First-principles data

compound, system, functional, remark, result
hydrogenated amorphous silicon carbonitride (SiCN:H) with 39% H (modelled as Si36N22C28H54), "reaction Si-N + H2S → Si-SH + H-N of one molecule with one Si-N bond, at one 1.81 Å bond picked as typical, with the attacked Si bonded to 1 H, 1 N and 2 C, and the leaving N to 3 Si at angles of 109° and 123° to the bond", r2SCAN+rVV10, the glass is a bond-switching model, "calculated Eg(Γ) before the molecule arrives 3.94 eV; calculated Γ-point electronic gap of the cell in the initial state (molecule in place, not yet reacted) 3.89 eV; calculated zone-centre energy gap of the cell at the reaction's saddle point 3.95 eV; calculated product-state energy gap of the cell at the Gamma point 4.02 eV"
amorphous SiOCN with 11% H (modelled as Si40O40N18C10H14), "reaction Si-O + HF → Si-F + H-O of one molecule with one Si-O bond, at one 1.62 Å bond picked as typical, with the attacked Si bonded to 3 O and 1 N, and the leaving O to 2 Si at an angle of 120° to the bond", PBE0-D3(BJ) on r2SCAN+rVV10 geometries, the glass is a bond-switching model, "calculated Eg(Γ) before the molecule arrives 6.67 eV; calculated Γ-point electronic gap of the cell in the initial state (molecule in place, not yet reacted) 6.66 eV"